| Crystal | Symmetry | Method | Result |
|---|---|---|---|
| monoclinic As1 Na1 | P2₁/c, #14 | DFT-r2SCAN | average QTAIM charge of Na 0.83 e; average QTAIM charge of As -0.83 e |
| orthorhombic Ge1 Sn1 Y2 Zn1 | Pmmn, #59 | DFT-r2SCAN | average QTAIM charge of Y 1.65 e; average QTAIM charge of Zn -0.26 e; average QTAIM charge of Sn -1.26 e; average QTAIM charge of Ge -1.79 e |